First-principles data

When a-Ga2O3 with interstitial O (at a site where it rests at charge 0 as a peroxide ion, with O bonded to Ga at 1.93 Å, Ga at 1.96 Å, and O bonded to Ga at 2.03 Å, Ga at 2.12 Å) is calculated with HSE (remark: a learned potential made the glass; not checked against measurements, and a related check on crystals missed; the RPA puts such levels lower in energy; one site in one model), the transition level below conduction band (0/-2) is 1.77 eV.
When interstitial oxygen in low-density amorphous InGaZnO4 (5.24 g/cm³) (at a site where it rests at charge 0 as a peroxide ion, with O bonded to In at 2.18 Å, In at 2.21 Å, and O bonded to Ga at 1.96 Å, In at 2.22 Å) is calculated with HSE06 (relaxed in HSE06) (remark: a learned potential made the glass; not checked against measurements, and a related check on crystals missed; the RPA puts such levels lower in energy; one site in one model), the transition level below conduction band (0/-2) is 1.38 eV.
When interstitial molecular O2 in amorphous In-Ga-Zn-O with In:Ga:Zn of 2:1:2 (at a site beside a void where it rests at charge 0 as a triplet O2 molecule, with O bonded to Zn at 2.36 Å, and O bonded to no metal) is calculated with HISS (remark: a learned potential made the glass; not checked against measurements, and a related check on crystals missed; one site in one model), the transition level below conduction band (0/-2) is 0.72 eV, the transition level below conduction band (0/-1) is 0.78 eV and the transition level below conduction band (-1/-2) is 0.67 eV.
When O-vacancy defect in a-In-Ga-Zn-O of metal composition In:Ga:Zn = 1:4:1 (atomic) (174-atom sample no. 3) is calculated with HSE06 (relaxed in HSE06) (remark: a learned potential made the glass; not checked against measurements; the RPA puts such levels lower in energy), the transition level below conduction band (+2/0, between each charge's most stable site) is 0.18 eV.
We ran r²SCAN on an O vacancy in amorphous Ga-Zn oxide (Ga:Zn = 1:1) (162-atom sample no. 4) (remark: a learned potential made the glass; not checked against measurements; the RPA puts such levels lower in energy; corrected for the glass's own relaxation) and found that its transition level below conduction band (+2/0, between each charge's most stable site) is -0.11 eV.
When interstitial O in a non-crystalline In-Ga-Zn mixed oxide (In:Ga:Zn = 1:1:4 by moles of metal) (mean over sites) is calculated with HSE (remark: a learned potential made the glass; not checked against measurements, and a related check on crystals missed; the RPA puts such levels lower in energy), the transition level below conduction band (0/-2) is 1.03 eV.
When N on O's site in amorphous In-Ga-Zn oxide (In:Ga:Zn = 5:1:6) (at an O site originally bonded to Zn at 1.94 Å, Zn at 1.97 Å, Zn at 2.03 Å, In at 2.10 Å) is calculated with r²SCAN (remark: a learned potential made the glass; not checked against measurements, and a related check on crystals missed; the RPA puts such levels lower in energy; one site in one model; in a larger cell the conduction band may take its electrons), the transition level below conduction band (+1/-1) is 0.20 eV.
When N on O's site in amorphous In-Zn oxide (In:Zn = 5:1) (mean over sites) is calculated with HSE06 (relaxed in HSE06) (remark: a learned potential made the glass; not checked against measurements, and a related check on crystals missed), the transition level below conduction band (+1/0) is 0.11 eV, the transition level below conduction band (0/-1) is 0.23 eV, the transition level above valence band (+1/-1) is 1.81 eV, the transition level above valence band (+1/0) is 1.85 eV and the transition level above valence band (0/-1) is 1.73 eV.